GeIBr (space group P-3m1) / DFT-HSE06 / hole density-of-states effective mass (HSE06) 5.80 m_0 / hole Fermi surface complexity factor (HSE06) 4.9 / mh* in the lightest direction (HSE06) 1.83 m_0 / largest principal hole effective mass (HSE06) 2.10 m_0 / HSE06 minimum direct VB1–VB2 splitting near the VBM 0.16 eV / assured hole Fermi surface complexity factor (HSE06) 4.9
MgSb2O6 (space group P42/mnm) / r2SCAN with independent particles and HSE06's gap, at 589 nm / double refraction at 589 nm (if that is longer than the direct-gap wavelength) 0.080 / refractive index at 589 nm (for photon energies below the direct gap) 1.92
Bi2(SeO3)3 (space group P21/c) / r2SCAN+rVV10 / magnetization M 0.00 μB per atom
CsNa6Hg4 (space group P-6m2) / DFT-r2SCAN / magnetization M 0.00 μB per atom
WSe2 (space group R3m) / PBEsol, with HSE06's band energies / μ(m*_DOS/m0)^(3/2) for electrons 1200 cm2/V·s / μ(m*_DOS/m0)^(3/2) for holes 230 cm2/V·s / in-plane hole mobility (ab plane of a tetragonal, trigonal or hexagonal crystal) 500 cm2/V·s / electron mobility μn parallel to c (tetragonal, trigonal or hexagonal symmetry) 1600 cm2/V·s / ambipolar carrier mobility 634 cm2/V·s
ordered AlSb0.5P0.5 (space group R3m), temperature: 300, mass of: Al, mass: 69.7 / Boltzmann equation in r2SCAN, with Al's mass set to 69.7 / r2SCAN Boltzmann-transport lattice thermal conductivity κ_lat at 300 K, averaged over x, y and z, with the mass of one element artificially changed 27.82 W/(m K) / lattice thermal conductivity along the most conductive direction at 300 K (BTE, r2SCAN, atomic mass of one element changed) 29.05 W/(m K) / r2SCAN BTE phonon thermal conductivity κph in the direction of poorest heat conduction at 300 K, with one element assigned a different mass 25.35 W/(m K) / κL,max/κL,min at 300 K (r²SCAN, BTE, mass of one element modified) 1.15 / orientationally averaged lattice thermal conductivity κl at 300 K with monoisotopic elements and mass substitution on one species (Peierls–Boltzmann equation, r2SCAN) 28.10 W/(m K) / r²SCAN BTE mode-averaged phonon linewidth normalized by frequency at 300 K with mass substitution on one element 0.66 %
Ag2SnSe2S (100) surface (space group Cmc21) / r2SCAN+rVV10 / ionization energy 5.57 eV
Cu3ScO6 (space group Cmmm) / Boltzmann equation in the hybrid HSE06 / coherence fraction κC/κL at 300 K (HSE06, BTE) 4.46 % / phonon ⟨Γ/ω⟩ at 300 K (HSE06, BTE) 5.47 %